Calculated properties

interstitial carbon close to the interface of nitridated SiO2 on the polar faces of 4H-SiC, 0.6 Å into the amorphous SiO2 from interface 2, the C face, (000-1), of 4H-SiC against nitrided SiO2, bonded to 1 C + 1 O at charge +2, bonded to 1 C + 1 O + 1 Si at charge -2 by TASK (remark: one site in one model; includes a wider rearrangement of the stack; the same calculation in HSE06 missed its lab check) -> effective correlation energy U (charge +1) -0.37 eV
vacant O site near the interface of orthorhombic-phase HfO2(100) on amorphous Al2O3, 4.6 Å into the orthorhombic HfO2 from interface 2, at a site bonded to 3 Hf by HISS (remark: one site in one model; the same calculation in HSE06 missed its lab check) -> effective correlation energy U (charge +1) 0.55 eV, effective correlation energy U (charge 0) 1.49 eV, effective correlation energy U (charge -1) -0.35 eV
interstitial H near the interface of pseudomorphic Al0.5Ga0.5N on GaN(0001), 6.3 Å into the Al0.5Ga0.5N from interface 1, the Ga face, (0001), of GaN against Al0.5Ga0.5N, bonded to 1 Ga + 1 N at charge +1, bonded to 1 Al + 2 Ga at charge -1 by r2SCAN meta-GGA (remark: one site in one model; the H stays a proton, with its electrons on the stack's own atoms; its depth differs with its charge; the same calculation in HSE06 missed its lab check) -> effective correlation energy U (charge 0) -1.64 eV